Computed values

MEAM (force field) predicts that hcp Li (P63/mmc) (+2.4% biaxial strain parallel to (11-20)) has a minimum optical phonon frequency ω_min at the Γ point (imaginary modes negative) of 109.2 cm-1.

MACE-MPA-0 (machine-learned potential) predicts that WMoIrPt (Pmm2) (+2% strain applied along the [001] axis) has a cell volume per atom of 15.3 A^3/atom.